HSE06 predicts that Ag5F7 (P-1) has an electronic permittivity of 7.77, a refractive index of 2.79, a birefringence of 2.277, a reflectance below the gap of 0.223 and an electronic polarisability of 28.6 Å³ per formula unit.

r2SCAN gives triclinic SrSbF₇ (P1̄) an electronic permittivity of 2.08, an ionic permittivity of 3.35, a refractive index of 1.44, a birefringence of 0.012, a reflectance below the gap of 0.033 and an electronic polarisability of 8.50 Å³ per formula unit.

HSE06 gives monoclinic Sr₂ZnO₃ (C2/c) an electronic permittivity of 3.50, a refractive index of 1.87, a birefringence of 0.044, a reflectance below the gap of 0.092 and an electronic polarisability of 9.81 Å³ per formula unit.

r2SCAN+U and HSE06 predicts that monoclinic Ba₂V(BO₃)₂ (C2/m) has an electronic permittivity of 3.40, an ionic permittivity of 7.05, a refractive index of 1.84, a birefringence of 0.124, a reflectance below the gap of 0.088 and an electronic polarisability of 14.9 Å³ per formula unit.

r2SCAN predicts that Na2OsO4 (P-62m) (remark: has imaginary modes) has an electronic permittivity of 4.66, a refractive index of 2.16, a birefringence of 0.512, a reflectance below the gap of 0.135, an electronic polarisability of 10.8 Å³ per formula unit and a highest polar longitudinal frequency of 854 cm-1.

HSE06 predicts that triclinic NiV₂O₆ has an electronic permittivity of 5.03, a refractive index of 2.24, a birefringence of 0.176, a reflectance below the gap of 0.147 and an electronic polarisability of 13.4 Å³ per formula unit.

HSE06 gives trigonal Sr₅Ru₄O₁₅ (P3̄c1) an electronic permittivity of 6.32, a refractive index of 2.51, a birefringence of 0.152, a reflectance below the gap of 0.186 and an electronic polarisability of 45.9 Å³ per formula unit.

r2SCAN and r2SCAN+rVV10 gives monoclinic Ca₂LaAgSe₄ (P2/m) an electronic permittivity of 6.25, a refractive index of 2.50, a birefringence of 0.046, a reflectance below the gap of 0.184, an electronic polarisability of 31.7 Å³ per formula unit and a highest polar longitudinal frequency of 266 cm-1.